r²SCAN gives Ba3InCrO6 (space group R-3c) a ρ of 6.52 g cm⁻³, a decomposition energy (negative if stable) of -29 meV per atom and a cohesive energy of 5.25 eV atom⁻¹. r²SCAN gives Mn5Ni (space group Amm2) a ρ of 6.88 g cm⁻³, a decomposition energy (negative if stable) of 25 meV per atom, a cohesive energy of 3.54 eV atom⁻¹ and a density of states at the Fermi energy of 0.46 per eV per atom. r2SCAN+U gives stoiberite (Cu₅V₂O₁₀) a ρ of 4.84 g cm⁻³ and a decomposition energy (negative if stable) of 15 meV per atom. Experiment gives it a density of 5 g/cm³ (stoiberite). r2SCAN+rVV10 gives orthorhombic AgMgGaTe₃ (space group C222₁, No. 20) a ρ of 5.19 g cm⁻³ and a cohesive energy of 3.12 eV atom⁻¹. HSEsol predicts that monoclinic La₁₁Au₁₂GaBi₁₆ (space group P2, No. 3) has a ρ of 11.35 g cm⁻³ and a decomposition energy (negative if stable) of 42 meV per atom. r²SCAN predicts that hexagonal Zr₂Ni₁₂P₇ (space group P6̄, No. 174) has a ρ of 7.42 g cm⁻³, a decomposition energy (negative if stable) of 1 meV per atom, a cohesive energy of 5.11 eV atom⁻¹ and a density of states at the Fermi energy of 0.35 per eV per atom. r²SCAN predicts that Fe6Sn23 (space group Fm-3m) has a ρ of 7.62 g cm⁻³, a decomposition energy (negative if stable) of 239 meV per atom, a cohesive energy of 3.31 eV atom⁻¹ and a density of states at the Fermi energy of 0.55 per eV per atom. r²SCAN gives triclinic Ag₁₆Hg₈NiSi₇O₃₂ (space group P1, No. 1) a ρ of 7.43 g cm⁻³, a decomposition energy (negative if stable) of 89 meV per atom, a cohesive energy of 3.90 eV atom⁻¹ and a density of states at the Fermi energy of 0.00 per eV per atom. r2SCAN+rVV10 predicts that WSeS (space group P-3m1) has a ρ of 8.43 g cm⁻³, a decomposition energy (negative if stable) of 11 meV per atom and a cohesive energy of 5.48 eV atom⁻¹. r²SCAN gives orthorhombic CaSn₂O₄ (space group Imma, No. 74) a ρ of 5.27 g cm⁻³, a decomposition energy (negative if stable) of 119 meV per atom and a cohesive energy of 4.92 eV atom⁻¹. r²SCAN gives Sc8C4N (space group R-3m) a ρ of 3.40 g cm⁻³, a decomposition energy (negative if stable) of 36 meV per atom, a cohesive energy of 6.00 eV atom⁻¹ and a density of states at the Fermi energy of 0.21 per eV per atom. r²SCAN predicts that cubic Zr₁₆SiAs₁₅ (space group Im3̄m, No. 229) has a ρ of 6.68 g cm⁻³, a decomposition energy (negative if stable) of 64 meV per atom, a cohesive energy of 5.58 eV atom⁻¹ and a density of states at the Fermi energy of 0.49 per eV per atom. r²SCAN predicts that hexagonal Hf₃Nb₂Al₃ (space group P6₃/mcm, No. 193) has a ρ of 8.84 g cm⁻³, a decomposition energy (negative if stable) of 11 meV per atom, a cohesive energy of 5.73 eV atom⁻¹ and a density of states at the Fermi energy of 0.64 per eV per atom. r2SCAN+U predicts that monoclinic RbFeTi₃O₈ (space group Cm, No. 8) has a ρ of 4.41 g cm⁻³ and a decomposition energy (negative if stable) of 14 meV per atom. r²SCAN predicts that orthorhombic perovskite HoGaO₃ has a ρ of 8.62 g cm⁻³ and a decomposition energy (negative if stable) of 27 meV per atom. r²SCAN gives rhombohedral Ca₃Au₄ (space group R3̄, No. 148) a ρ of 9.30 g cm⁻³, a decomposition energy (negative if stable) of 2 meV per atom, a cohesive energy of 3.67 eV atom⁻¹ and a density of states at the Fermi energy of 0.37 per eV per atom. r²SCAN gives orthorhombic Er₂Os (space group Pnma, No. 62) a ρ of 12.69 g cm⁻³, a decomposition energy (negative if stable) of 37 meV per atom and a density of states at the Fermi energy of 0.30 per eV per atom. r²SCAN gives orthorhombic CaPtCu₄ (space group Cmmm, No. 65) a ρ of 8.89 g cm⁻³, a decomposition energy (negative if stable) of -1 meV per atom, a cohesive energy of 4.24 eV atom⁻¹ and a density of states at the Fermi energy of 0.28 per eV per atom. r2SCAN+rVV10 gives cubic Fe₉Co₇ (space group Pm3̄m, No. 221) a ρ of 8.44 g cm⁻³, a decomposition energy (negative if stable) of -4 meV per atom, a cohesive energy of 5.15 eV atom⁻¹ and a density of states at the Fermi energy of 0.22 per eV per atom. r2SCAN+rVV10 predicts that Ba2MgCl6 (space group P212121) has a ρ of 3.26 g cm⁻³, a decomposition energy (negative if stable) of 65 meV per atom and a cohesive energy of 4.27 eV atom⁻¹. r²SCAN gives hexagonal Sc₃Co₇B₂ (space group P6₃/mmc, No. 194) a ρ of 6.59 g cm⁻³, a decomposition energy (negative if stable) of 37 meV per atom, a cohesive energy of 5.13 eV atom⁻¹ and a density of states at the Fermi energy of 0.57 per eV per atom. r²SCAN predicts that hexagonal Ni₅GeAs (space group P6₃cm, No. 185) has a ρ of 9.03 g cm⁻³, a decomposition energy (negative if stable) of 25 meV per atom, a cohesive energy of 4.51 eV atom⁻¹ and a density of states at the Fermi energy of 0.67 per eV per atom. r²SCAN gives cubic Ti₇VN₈ (space group Fm3̄m, No. 225) a ρ of 5.48 g cm⁻³, a decomposition energy (negative if stable) of 5 meV per atom, a cohesive energy of 6.60 eV atom⁻¹ and a density of states at the Fermi energy of 0.36 per eV per atom. r2SCAN+U predicts that MgNi2O3 (space group Immm) has a ρ of 5.72 g cm⁻³ and a decomposition energy (negative if stable) of 3 meV per atom. r2SCAN+rVV10 gives monoclinic BiScSe₃ (space group P2₁/m, No. 11) a ρ of 5.96 g cm⁻³, a decomposition energy (negative if stable) of 35 meV per atom and a cohesive energy of 4.13 eV atom⁻¹. r²SCAN predicts that monoclinic Y₂HgO₄ (space group C2/m, No. 12) has a ρ of 7.08 g cm⁻³, a decomposition energy (negative if stable) of -16 meV per atom and a cohesive energy of 5.76 eV atom⁻¹. r²SCAN predicts that monoclinic Ga2S3 (space group Cc) has a ρ of 3.58 g cm⁻³, a decomposition energy (negative if stable) of -31 meV per atom and a cohesive energy of 3.70 eV atom⁻¹. Measurements on it find a density of 3.7 g/cm³ and a cohesive energy of 3.92 eV per atom (heats of formation). r2SCAN+rVV10 predicts that triclinic LiMn(CO₃)₂ (space group P1̄, No. 2) has a ρ of 3.33 g cm⁻³, a decomposition energy (negative if stable) of -25 meV per atom and a cohesive energy of 5.57 eV atom⁻¹. r²SCAN predicts that triclinic Ag₈Zn₃Sc₄ZrF₂₈ (space group P1, No. 1) has a ρ of 5.02 g cm⁻³, a decomposition energy (negative if stable) of 72 meV per atom and a cohesive energy of 4.48 eV atom⁻¹. r2SCAN+rVV10 predicts that Lu2O2S (space group P-3m1) has a ρ of 8.96 g cm⁻³, a decomposition energy (negative if stable) of -104 meV per atom and a cohesive energy of 7.06 eV atom⁻¹. Experiment gives it a density of 9.02 g/cm³ (hexagonal). r2SCAN+rVV10 predicts that triclinic AgGe₂Te₃ (space group P1̄, No. 2) has a ρ of 5.88 g cm⁻³, a decomposition energy (negative if stable) of 77 meV per atom and a cohesive energy of 3.11 eV atom⁻¹. r2SCAN+rVV10 predicts that tetragonal S₂O₅F₂ (space group P4̄2₁c, No. 114) has a ρ of 2.42 g cm⁻³, a decomposition energy (negative if stable) of -3 meV per atom and a cohesive energy of 3.91 eV atom⁻¹.